First-principles data

According to PET-OMat-S (machine-learned potential), trigonal AgCuAu₃Sn₃ (P3m1) has a Voigt–Reuss–Hill shear modulus of 15.30 GPa, a Young's modulus (Voigt–Reuss–Hill average) of 42.95 GPa, an elastic stiffness c11 of 83.20 GPa, an elastic stiffness c12 of 70.84 GPa, an elastic stiffness c13 of 57.85 GPa and an elastic stiffness c33 of 137.2 GPa.